DFT results

Formula	Case	Method	Remark	Result
In-Ga-O in the amorphous phase (In:Ga at. ratio 1:5)	Ga atom (neighbours O at 1.86, 1.88, 1.90, 1.97 and 2.00 Å; nearest metal Ga at 2.85 Å; 5.46 Å from the defect) at an O vacancy (charge +1; the missing O was bonded to 1 In and 2 Ga; nearest metals In at 2.1 Å, Ga at 2.2 Å, Ga at 2.4 Å, Ga at 2.8 Å and Ga at 2.8 Å)	LAK on r2SCAN geometries	a learned potential made the glass; this form is never the stable one in HSE06	atomic s spin population ρ_s in the PAW sphere 0.002 electrons; p component of the local spin magnetization in the PAW sphere 0.002 electrons; local d spin magnetization in the PAW sphere 0.001 electrons
amorphous InGaZnO4 with a low mass density of 5.53 g cm⁻³	In atom (neighbours O at 2.08, 2.11, 2.12, 2.12 and 2.15 Å; nearest metal Zn at 3.05 Å; 4.89 Å from the defect) at an O vacancy holding one H (charge 0; as H on metal; the missing O was bonded to 1 In, 1 Ga and 1 Zn; nearest metals Ga at 1.7 Å, Zn at 2.2 Å, In at 2.6 Å, Zn at 3.1 Å and Zn at 3.5 Å)	LAK on r2SCAN geometries	a learned potential made the glass; this form is never the stable one in HSE06	atomic s spin population ρ_s in the PAW sphere 0.001 electrons; p component of the local spin magnetization in the PAW sphere -0.002 electrons; local d spin magnetization in the PAW sphere 0.001 electrons
amorphous In-Ga-Zn-O (In:Ga:Zn = 1:2:1)	Ga atom (neighbours O at 1.80, 1.85 and 1.86 Å; nearest metal Zn at 2.81 Å; 1.59 Å from the defect) with the most spin in its sphere at an O vacancy with one H 2.0 Å away (charge 0; as H on metal; the missing O was bonded to 2 Ga and 1 Zn; the metals nearest to the vacant site are Ga at 1.6 Å, Zn at 2.1 Å, Ga at 2.3 Å, Ga at 3.1 Å and Zn at 3.1 Å)	LAK on r2SCAN geometries	a learned potential made the glass; this form is never the stable one in HSE06	atomic s spin population ρ_s in the PAW sphere 0.079 electrons; p component of the local spin magnetization in the PAW sphere 0.107 electrons; local d spin magnetization in the PAW sphere 0.011 electrons
Ga-Zn-O in the amorphous phase (Ga:Zn at. ratio 5:1)	Ga atom (neighbours O at 1.82, 1.84 and 1.90 Å; H at 1.80 Å; nearest metal Ga at 2.70 Å; 1.58 Å from the defect) at an O vacancy holding one H (charge 0; as H on metal; the missing O was bonded to 3 Ga and 1 Zn; nearest metals Ga at 1.6 Å, Ga at 1.9 Å, Ga at 2.0 Å, Zn at 2.6 Å and Ga at 3.5 Å)	r2SCAN	a learned potential made the glass; this form is never the stable one in HSE06	atomic s spin population ρ_s in the PAW sphere 0.022 electrons; p component of the local spin magnetization in the PAW sphere 0.040 electrons; local d spin magnetization in the PAW sphere 0.019 electrons
amorphous In-Ga-Zn oxide (In:Ga:Zn = 2:3:1)	In atom (neighbours O at 2.06, 2.13, 2.13 and 2.18 Å; nearest metal Ga at 3.11 Å; 2.47 Å from the defect) at an O vacancy holding one H (charge 0; as H on metal; the missing O was bonded to 2 In and 2 Ga; nearest metals Ga at 2.0 Å, Ga at 2.0 Å, In at 2.5 Å, In at 2.5 Å and In at 3.5 Å)	r2SCAN	a learned potential made the glass; this form is never the stable one in HSE06	atomic s spin population ρ_s in the PAW sphere 0.005 electrons; p component of the local spin magnetization in the PAW sphere 0.010 electrons; local d spin magnetization in the PAW sphere 0.008 electrons
amorphous In-Ga-Zn-O (In:Ga:Zn = 3:1:1)	O atom (neighbours Ga at 1.85 Å (which has 3 O), Ga at 1.89 Å (4 O), In at 2.24 Å (4 O); 2.6 Å from the defect) at an O vacancy with one H 3.0 Å away (charge 0; as H on metal; the missing O was bonded to 2 In, 1 Ga and 1 Zn; the metals nearest to the vacant site are In at 2.0 Å, In at 2.1 Å, In at 2.5 Å, Zn at 2.6 Å and Ga at 3.2 Å)	HSE06 on r2SCAN geometries	a learned potential made the glass; this form is never the stable one in HSE06	atomic s spin population ρ_s in the PAW sphere 0.006 electrons; p component of the local spin magnetization in the PAW sphere 0.042 electrons
amorphous In-Ga-Zn-O (In:Ga:Zn = 1:4:1)	Ga atom (neighbours O at 1.87, 1.89, 1.98 and 2.30 Å; nearest metal Ga at 3.13 Å; 1.72 Å from the defect) with the most spin in its sphere at an O vacancy (charge +1; the missing O was bonded to 2 Ga and 1 Zn; nearest metals Ga at 1.7 Å, Ga at 2.5 Å, Zn at 2.6 Å, Ga at 2.9 Å and Ga at 3.5 Å)	LAK on r2SCAN geometries	a learned potential made the glass; it may ionize in a larger cell; this form is never the stable one in HSE06	atomic s spin population ρ_s in the PAW sphere 0.173 electrons; p component of the local spin magnetization in the PAW sphere 0.100 electrons; local d spin magnetization in the PAW sphere -0.001 electrons
Ga-Zn-O in the amorphous phase (Ga:Zn at. ratio 1:2)	O atom (neighbours Ga at 1.81 Å (which has 4 O), Zn at 1.90 Å (4 O), Zn at 1.93 Å (4 O); 3.19 Å from the defect) at an O vacancy holding one H (charge 0; as H on metal; the missing O was bonded to 2 Ga and 1 Zn; nearest metals Ga at 1.7 Å, Ga at 2.0 Å, Zn at 2.1 Å, Zn at 2.5 Å and Zn at 3.4 Å)	r2SCAN	a learned potential made the glass; this form is never the stable one in HSE06	atomic s spin population ρ_s in the PAW sphere 0.008 electrons; p component of the local spin magnetization in the PAW sphere 0.046 electrons
amorphous In-Ga-Zn oxide (In:Ga:Zn = 1:3:6)	H atom (neighbours Ga at 1.59 Å (which has 3 O), Ga at 2.09 Å (3 O); nearest O at 2.56 and 2.56 Å) at an O vacancy holding one H (charge 0; as H on metal; the missing O was bonded to 2 Ga and 2 Zn; nearest metals Ga at 1.8 Å, Ga at 2.1 Å, Zn at 2.5 Å, Zn at 2.9 Å and Zn at 2.9 Å)	LAK on r2SCAN geometries	a learned potential made the glass; this form is never the stable one in HSE06	atomic s spin population ρ_s in the PAW sphere 0.006 electrons
amorphous In-Zn oxide (In:Zn = 2:1)	Zn atom (neighbours O at 1.92, 1.96 and 2.01 Å; nearest metal In at 2.73 Å; 1.93 Å from the defect) at an O vacancy with one H 2.6 Å away (charge 0; as H on metal; the missing O was bonded to 3 In and 1 Zn; the metals nearest to the vacant site are In at 1.8 Å, Zn at 1.9 Å, In at 2.2 Å, In at 2.7 Å and In at 3.4 Å)	r2SCAN	a learned potential made the glass; the structure isn't a minimum in HSE06; it may ionize in a larger cell; this form is never the stable one in HSE06	atomic s spin population ρ_s in the PAW sphere 0.030 electrons; p component of the local spin magnetization in the PAW sphere 0.042 electrons; local d spin magnetization in the PAW sphere 0.019 electrons
In-Zn-O in the amorphous phase (In:Zn at. ratio 5:1)	In atom (neighbours O at 2.05, 2.18, 2.18, 2.18 and 2.41 Å; nearest metal Zn at 3.18 Å; 6.72 Å from the defect) at an O vacancy holding one H (charge 0; as H on metal; the missing O was bonded to 3 In; nearest metals In at 2.1 Å, In at 2.1 Å, In at 2.2 Å, In at 3.1 Å and Zn at 3.5 Å)	HSE06 on r2SCAN geometries	a learned potential made the glass; the structure isn't a minimum in HSE06; it may ionize in a larger cell; this form is never the stable one in HSE06	atomic s spin population ρ_s in the PAW sphere 0.005 electrons; p component of the local spin magnetization in the PAW sphere 0.002 electrons; local d spin magnetization in the PAW sphere 0.001 electrons
Ga2O3 in the amorphous state	H atom (neighbours Ga at 1.56 Å (which has 3 O); nearest O at 2.79 and 2.85 Å) at an O vacancy holding one H (charge 0; as H on metal; the missing O was bonded to 3 Ga; nearest metals Ga at 1.9 Å, Ga at 2.1 Å, Ga at 2.3 Å, Ga at 3.1 Å and Ga at 3.1 Å)	HSE06 on r2SCAN geometries	a learned potential made the glass; this form is never the stable one in HSE06	atomic s spin population ρ_s in the PAW sphere 0.002 electrons
amorphous In-Ga-Zn-O (In:Ga:Zn = 5:1:3)	O atom (neighbours Zn at 1.98 Å (which has 4 O), In at 2.18 Å (5 O), In at 2.23 Å (6 O), In at 2.29 Å (5 O); 2.73 Å from the defect) at an O vacancy with one H 2.4 Å away (charge 0; as H on metal; the missing O was bonded to 2 In, 1 Ga and 1 Zn; the metals nearest to the vacant site are In at 2.0 Å, In at 2.0 Å, In at 2.6 Å, In at 3.3 Å and Ga at 3.5 Å)	LAK on r2SCAN geometries	a learned potential made the glass; the structure isn't a minimum in HSE06; it may ionize in a larger cell; this form is never the stable one in HSE06	atomic s spin population ρ_s in the PAW sphere 0.011 electrons; p component of the local spin magnetization in the PAW sphere 0.056 electrons
amorphous In-Ga-Zn oxide (In:Ga:Zn = 4:2:3)	O atom (neighbours Ga at 1.93 Å (which has 5 O), Zn at 1.94 Å (4 O), Ga at 2.03 Å (5 O), In at 2.29 Å (4 O); 3.26 Å from the defect) at an O vacancy holding one H (charge 0; as H on metal; the missing O was bonded to 3 In; nearest metals In at 2.1 Å, In at 2.2 Å, In at 2.3 Å, Ga at 3.0 Å and Zn at 3.4 Å)	HSE06 on r2SCAN geometries	a learned potential made the glass; it may ionize in a larger cell; this form is never the stable one in HSE06	atomic s spin population ρ_s in the PAW sphere 0.016 electrons; p component of the local spin magnetization in the PAW sphere 0.060 electrons
amorphous In-Ga-Zn-O (In:Ga:Zn = 3:2:1)	Ga atom (neighbours O at 1.81, 1.82 and 1.85 Å; nearest metal Zn at 2.99 Å; 1.72 Å from the defect) at an O vacancy with one H 3.3 Å away (charge 0; as H on metal; the missing O was bonded to 1 Ga and 3 Zn; the metals nearest to the vacant site are Ga at 1.7 Å, In at 1.9 Å, Zn at 2.2 Å, Ga at 3.3 Å and In at 3.8 Å)	LAK on r2SCAN geometries	a learned potential made the glass; this form is never the stable one in HSE06	atomic s spin population ρ_s in the PAW sphere 0.042 electrons; p component of the local spin magnetization in the PAW sphere 0.065 electrons; local d spin magnetization in the PAW sphere 0.011 electrons